Crystal	Symmetry	System	Theory	Result
Pt2SnTe3	P-3m1	(0001) surface	r2SCAN+rVV10	WF 4.2 eV
tetragonal Ir$_{2}$UGe$_{2}$	P4/nmm	-	DFT (r2SCAN)	largest atomic magnetic moment 2.34 Bohr magnetons; μ$_{0M}$ 0.00 T; magnitude of the spin polarisation of the Fermi-level density of states 0.00 %; min(E$_{non}$-FM) − E$_{FM}$ -125 meV per magnetic atom